DFT results

N₂SiZn (R3m), neutral nitrogen vacancy (V_{N}) (next to 1 Si), 28-atom cell, from the pure elements by SevenNet-l3i5+D3(BJ) (machine-learned potential) => formation energy 1.60 eV
HInO₂ (Pmn2₁), neutral fluorine interstitial (Fᵢ), 32-atom cell, from the pure elements by SevenNet-l3i5+D3(BJ) (machine-learned potential) => formation energy 0.82 eV
HfSnO4 (Cmmm), neutral Sn-on-Hf antisite, 24-atom cell, from the pure elements by DFT (LDA) => formation energy 6.33 eV
Cd₂O₈SSe (Pm), neutral cadmium vacancy (V_{Cd}) (site 2 of 2), 24-atom cell, from the pure elements by DFT-PBE => formation energy 5.64 eV